First-principles data

With r2SCAN, we obtain for a Ti-for-Zr substitution adjacent to a F-for-O substitution in monoclinic ZrO₂ [P2₁/c, monoclinic] (charge +1, on the O site with 3 Zr at 2.05 to 2.16 Å) (remark: such values missed their lab check, which had only other elements) an initial-state Zr 3d BE shift vs. pristine bulk (one atom, 2.8 Å from defect center) of 0.36 eV, an initial-state Zr 3d BE shift vs. pristine bulk (one atom, 3.2 Å from defect center) of 0.44 eV, an initial-state Zr 3d BE shift vs. pristine bulk (one atom, 3.8 Å from defect center) of 0.30 eV and an initial-state Zr 3d BE shift vs. pristine bulk (one atom, 4.4 Å from defect center) of 0.07 eV.

Calculations on Y on Zr's site next to interstitial H in HfZrO4 [Pc] (polar orthorhombic phase, Hf and Zr in alternate (001) planes, charge -2) with r2SCAN (remark: such values missed their lab check, which had only other elements) yield an initial-state Zr 3d BE shift vs. pristine bulk (one atom, 2.6 Å from defect center) of -0.28 eV.